Q: What does EAM (force field) give for Ag$_{3}$Ni (P6$_{3}$/mmc)?
A: The V/N is 16 Å³/atom.

Q: What does SevenNet-l3i5 (machine-learned potential) give for TiRhCo2 (P4/mmm)?
A: The frequency of the lowest Γ-point optical mode (negative values denote imaginary frequencies) is 54.71 1/cm.

Task: estimate the HSE06+BSE result for Mg$_{3}$S$_{2}$Se (P$\bar{4}$m2).
Answer: n$_{BSE}$(589 nm) 2.274

Q: What does r²SCAN give for MoIr3Al2 (P4/mmm)?
A: The N(E) within ~0.2 eV of E$_{F}$ is 0.235 states/eV per atom, the Hill shear modulus is 163.6 GPa, the E$_{VRH}$ is 410.8 GPa, the elastic modulus C$_{11}$ is 519.8 GPa, the elastic modulus C$_{12}$ is 138.5 GPa and the elastic modulus C$_{13}$ is 194.6 GPa.

Q: What does PBEsol give for GaNiO$_{3}$ (P6$_{3}$/mmc) (on the lattice of MnGaO3)?
A: The reflectance at 589 nm is 32.49 %, the n at 589 nm is 2.917, the imaginary part of the refractive index at 589 nm is 1.393, the n at 193 nm is 1.218 and the imaginary part of the refractive index at 193 nm is 0.498.

Q: What does r²SCAN give for TaNi7 (Fm-3m) (+3% uniaxial strain along [110], other dimensions held) (remark: doubtful)?
A: The spin polarization near E$_{F}$ is -78.54 %, the maximum local spin moment is 0.999 μ_B, the energy relative to the unstrained structure is 10.29 meV/atom and the uniaxial stress (+ tensile, − compressive) is 9.647 GPa.

Task: estimate the MACE-MPA-0 (machine-learned potential) result for YbTlBr$_{3}$ (Pm$\bar{3}$m) (remark: without LO-TO splitting).
Answer: highest-frequency Γ mode without LO–TO splitting 155 1/cm

Q: What does PBEsol+SOC give for AlErB$_{2}$O$_{6}$ (R$\bar{3}$)?
A: The maximum local spin moment is 2.717 μ_B and the maximum absolute local orbital moment is 3.121 μ_B.

Task: estimate the r2SCAN+rVV10 result for Mo$_{3}$NbSSe$_{7}$ (P3m1) (+1.6% biaxial strain in the (0001) plane).
Answer: computed electronic band gap 0.0 eV

Q: What does rMS-RPBEl give for Hg$_{2}$Cd$_{2}$STe$_{3}$ (P3m1) (-0.5% biaxial strain in the (0001) plane)?
A: The energy relative to the unstrained structure is 0.455 meV/atom and the mean in-plane stress (negative in compression) is -0.337 GPa.

Q: What does r2SCAN+D3(BJ) give for C7H7NO3S (P-1) (at 2 GPa) (remark: without LO-TO splitting)?
A: The highest-frequency Γ mode without LO–TO splitting is 3258 1/cm.

Q: What does r²SCAN give for isoferroplatinum (Pt$_{3}$Fe) (+0.8% biaxial strain in the (001) plane) (remark: not the ground state)?
A: The N(E) within ~0.2 eV of E$_{F}$ is 0.577 states/eV per atom, the average band velocity magnitude at E$_{F}$ is 4.894 10⁵ m/s, the spin polarization near E$_{F}$ is -12.65 % and the maximum local spin moment is 3.659 μ_B.
Experiment gives unstrained Pt3Fe (Cu3Au type, Pm-3m) an ordered moment of 3.3 μB (for Fe, atomically ordered, neutron diffraction).